DFT results

## lead(II) zirconate (PbZrO3) (space group Amm2, orthorhombic), under uniaxial strain of +0.75% in the [001] direction
LDA+SOC results
calculated band gap: 2.42 eV

## BaMgAgGa (space group R3m, rhombohedral), at a pressure of 3 GPa
r2SCAN results
calculated band gap: 0.00 eV

## MgSnBr6 (space group P312, trigonal)
PBEsol results
calculated band gap: 0.54 eV

## Au5Sn (space group C2/m, monoclinic)
r2SCAN results
calculated band gap: 0.00 eV
expt.: Au5Sn (R32): band gap = 0 eV (a metal, no gap)

## C8H6N2O2S4 (space group P-1, triclinic), at a pressure of 1.5 GPa
HSE06+D3 results
calculated band gap: 1.75 eV

## V2FeIr9 (space group P4/mmm, tetragonal)
HSE06 results
remark: not the ground state
calculated band gap: 0.00 eV

## Fe2Al3Si (space group Fd-3m, cubic)
HSE06 results
calculated band gap: 0.00 eV

## ordered Ca2Si0.5Ge0.5O4 (space group Cmmm, orthorhombic)
HSE06 results
calculated band gap: 5.89 eV